Mg2RhSi [P63/mmc]
functional: r²SCAN
enthalpy of formation: -0.6 eV atom⁻¹

InAl(BO3)2 [R-3]
functional: r²SCAN
enthalpy of formation: -2.6 eV atom⁻¹

Ba2CuSi3 [P6/mmm, no. 191]
functional: r²SCAN+rVV10
enthalpy of formation: -0.5 eV atom⁻¹

Y5Zr2N6F2 [R-3m, no. 166]
functional: r²SCAN
enthalpy of formation: -2.3 eV atom⁻¹

Sc6Ta2C7 [Fm-3m, no. 225]
functional: r²SCAN
enthalpy of formation: -0.7 eV atom⁻¹

AlOsNCl6 [Pc, no. 7]
functional: r²SCAN+rVV10
enthalpy of formation: -0.9 eV atom⁻¹

Lu2YC [P-3m1]
functional: r²SCAN+D4
enthalpy of formation: -0.3 eV atom⁻¹

RbTi3N4 [P21/m]
functional: r²SCAN
enthalpy of formation: -1.5 eV atom⁻¹

Ge2S3 [P-31m]
functional: HSE
enthalpy of formation: -0.3 eV atom⁻¹

Ni9V2O12 [C2/m, no. 12]
functional: r²SCAN+U
enthalpy of formation: -1.5 eV atom⁻¹

CaTe [P6_3/mmc, no. 194]
functional: rev-vdW-DF2
enthalpy of formation: -1.7 eV atom⁻¹
observed: CaTe (B1, Fm-3m): formation enthalpy = -263.6 kJ/mol, or -1.366 eV/atom (298.15 K)

TlAgMgCdSe4 [Pc, no. 7]
functional: r²SCAN
enthalpy of formation: -0.7 eV atom⁻¹

Cs2TeSe4 [C2/m, no. 12]
functional: r²SCAN+rVV10
enthalpy of formation: -0.8 eV atom⁻¹

Ho15Ga29Sb [Cm, no. 8]
functional: HSE
enthalpy of formation: -0.7 eV atom⁻¹

AgPb4V3O12 [P6_3, no. 173]
functional: HSE
enthalpy of formation: -1.8 eV atom⁻¹

Mn15FeV4N20 [P4/m]
functional: r²SCAN
enthalpy of formation: -0.7 eV atom⁻¹